DFT results

TiNb<sub>2</sub>Al<sub>2</sub> in P4/mbm, tetragonal
functional: r²SCAN
a-axis length: 7.011 Å
unit cell dimension c: 3.460 Å

MgZn<sub>2</sub>S<sub>2</sub>Se in Imm2, orthorhombic
functional: SOGGA
compression modulus: 68 GPa

NiGa<sub>5</sub> in I4/mcm, tetragonal
functional: r²SCAN+rVV10
remark: doubtful
density of electronic states g(E) within roughly 0.4 eV on either side of the Fermi level: 0.228 states/eV per atom

La<sub>6</sub>Bi<sub>2</sub>AsTe<sub>3</sub> in P-1, triclinic, Ge incorporated on the Bi sublattice, substitution level 1/6
functional: r²SCAN
ΔE<sub>sub</sub>: 0.17 eV

(110)-oriented SrAgBi surface in F-43m, cubic, 5.0 Å thick layer
functional: r²SCAN
ionization energy: 3.44 eV

Cd<sub>2</sub>SnO<sub>4</sub> in C2/m, monoclinic
functional: GGA-PBEsol
formation energy from the elements: -1.31 eV atom⁻¹

Ruddlesden–Popper Sr<sub>3</sub>Ti<sub>2</sub>O<sub>7</sub>, Ir incorporated on the Sr sublattice (9-fold site), substitution level 1/12
functional: HSE
remark: doubtful: the result may have an error that comes from the set-up or the analysis
mean distance between the dopant and its 9 nearest neighbours: 2.722 Å

Hf2RuZn in P4/mmm, (110) surface, 9.1 Å film
functional: HSE
workfunction: 4.30 eV

Ge<sub>2</sub>Si<sub>13</sub>As in P1, triclinic, distant pair
functional: r²SCAN
shortest As···As pair distance d<sub>min</sub>: 4.567 Å

CuAg3Bi2O8 in P-1
functional: GGA-PBEsol
density: 8.706 g/cm^3
mean distance to the closest neighbouring atom: 2.039 Å
a-axis length: 5.896 Å
b-axis length: 5.974 Å
unit cell dimension c: 6.487 Å
average bond length from Cu to its 4 closest atoms: 1.882 Å

BaAgVTe3 in P21/m, (001) surface, 9.5 Å film
functional: r²SCAN
mean distance to the closest neighbouring atom: 2.866 Å
slab thickness d between the centres of the outermost atoms: 7.290 Å
minimum nearest-neighbour distance: 2.685 Å

TiS<sub>2</sub> in P6<sub>3</sub>mc, hexagonal, freestanding sheet, N = 5 layers
functional: r²SCAN+D3(BJ)
remark: doubtful
ionization energy: 6.08 eV

AsSe<sub>2</sub> in C2/m, monoclinic, freestanding sheet, N = 3 layers
functional: HSE12s
E<sub>vac</sub> − E<sub>CBM</sub>: 4.17 eV

Y<sub>2</sub>Ir<sub>4</sub>RhB<sub>4</sub> in Fmmm, orthorhombic, Ni incorporated on the Ir sublattice (site 1 of 2), substitution level 1/12
functional: r²SCAN
density of electronic states g(E) within roughly 0.4 eV on either side of the Fermi level: 0.318 states/eV per atom

Sr<sub>3</sub>SiO<sub>5</sub> in P4/ncc, tetragonal, Ge incorporated on the O sublattice (4-fold site), substitution level 1/20
functional: r²SCAN
ΔE<sub>sub</sub>: 8.53 eV

Ta<sub>4</sub>Pt<sub>2</sub>CoNiCu<sub>4</sub>Al<sub>4</sub> in I-42m, tetragonal
functional: GGA-PBEsol
average volume per atom: 14.0 Å3/atom

Cr<sub>4</sub>Al<sub>5</sub> in I4/mmm, tetragonal
functional: r²SCAN
remark: doubtful
G<sub>VRH</sub>: 76.14 GPa
Young's modulus (Voigt–Reuss–Hill average): 172.2 GPa
C11: 186.7 GPa
C12: -23.75 GPa
C13: 54.14 GPa
C33: 169.8 GPa

Hf<sub>3</sub>Co<sub>4</sub>Ge<sub>4</sub> in Immm, orthorhombic
functional: BEEF-vdW
density of electronic states g(E) within roughly 0.4 eV on either side of the Fermi level: 0.681 states/eV per atom

(110)-oriented Pd<sub>5</sub>Al<sub>6</sub> surface in C2/m, monoclinic, 11.0 Å thick layer
functional: r²SCAN+rVV10
remark: doubtful: it includes the strain energy of another functional's geometry
surface energy: 1.89 J/m^2

Ag<sub>6</sub>AsPS<sub>6</sub> in R3, rhombohedral
functional: GGA-PBEsol
electron effective mass m*: 0.45 mₑ

Na<sub>2</sub>TlSbI<sub>6</sub> in R3, rhombohedral, Ag incorporated on the Na sublattice (site 1 of 2), substitution level 1/8
functional: r²SCAN+rVV10
remark: doubtful: it includes the strain energy of another functional's geometry
ΔE<sub>sub</sub>: 2.47 eV

(10-10)-oriented CaNi<sub>2</sub> surface in P6<sub>3</sub>/mmc, hexagonal, 4.3 Å thick layer
functional: GGA-PBEsol
surface energy: 1.16 J/m^2

SbP5 in Cm
functional: TM
computed highest occupied to lowest unoccupied eigenvalue gap: 0.084 eV

Zn<sub>2</sub>TiO<sub>4</sub> in Imma, orthorhombic
functional: HSE
computed widest DOS gap near the Fermi level E<sub>F</sub>: 3.128 eV
computed highest occupied to lowest unoccupied eigenvalue gap: 3.128 eV
experiment: Zn2TiO4 (cubic inverse spinel, Fd-3m): optical gap = 3.44 eV (direct Tauc plot, phase assigned within multiphase powder, diffuse reflectance Tauc plot)